Task: estimate the r2SCAN result for tetragonal Ag2Cu3Zn (space group P4/mmm) (remark: without LO-TO splitting).
Answer: maximum zone-center phonon frequency (no LO-TO splitting) 214 cm⁻¹

Task: estimate the MS0 result for TiFe2Cr (space group P4/mmm) (remark: doubtful).
Answer: N(E) within ~0.2 eV of E_F 0.696 states/eV per atom, mean Fermi velocity ⟨v_F⟩ 2.930 10⁵ m/s, spin polarization around the Fermi energy 63.69 % and highest spin moment of any atom 1.385 μ_B